According to r2SCAN+rVV10, SbPO4 (antimony phosphate) [P21/m] has an EST (hole) of 0.50 eV and a hole polaron level depth (ε_pol − E_VBM) of 1.85 eV. According to r2SCAN+rVV10, double perovskite strontium aluminum niobate has an EST (hole) of 0.20 eV and a hole polaron level depth (ε_pol − E_VBM) of 0.93 eV. At the r2SCAN+rVV10 level, RbSnBr2Cl [Pnma] shows an EST (hole) of 0.88 eV and a hole polaron level depth (ε_pol − E_VBM) of 2.08 eV. At the r²SCAN level, YAlO3 [Pnma] shows an EST (hole) of 0.50 eV and a hole polaron level depth (ε_pol − E_VBM) of 1.75 eV.